formula; space group; case; functional; remark; result; experimental value
BiSbP2Te6; Cm; (100) in-plane biaxial strain of -4.5%, no out-of-plane cell relaxation; r2SCAN+D3(BJ); -; "⟨d_NN⟩ 2.735 Å; smallest first-neighbour distance of tellurium 2.541 Å; longest Te bond length in the first coordination shell 3.089 Å"; -
monoclinic yttrium(III) oxide; C2/m; P = 5 GPa; DFT (r2SCAN); -; calculated smallest valence-to-conduction band gap at the same k-point 4.844 eV; Y2O3 (Ia-3) at ambient pressure: band gap = 5.6 eV (approximate value)
CsRbPdC2; P3m1; -; DFT (PBEsol); -; "elastic stiffness c33 235.9 GPa; elastic stiffness c44 4.36 GPa; ν_H 0.324"; -
Sn2Si2CGe3; Cmm2; sheared by +4.5% between the [001] and [010] axes; vdW-DF-C09; -; calculated bandgap energy 0.00 eV; -
cubic silver(I) phosphate; -; under uniaxial strain of +1.6% in the [001] direction, other dimensions fixed; WC; doubtful: the gap is so narrow that the bands may be crossed or inverted; calculated bandgap energy 0.10 eV; -
SrBaSb2O6; Cm; at the lattice parameters of BaSrBi2O6; DFT (r2SCAN); -; optical transition energy (median) 5.728 eV; -
blue gold (In2Au); -; -1.5% (110) biaxial strain; hybrid DFT (HSE06); doubtful; energy relative to the unstrained structure 4.037 meV atom⁻¹; -
Al6NbTi; Cmme; P = 6 GPa; DFT (r2SCAN); -; calculated bandgap energy 0.00 eV; -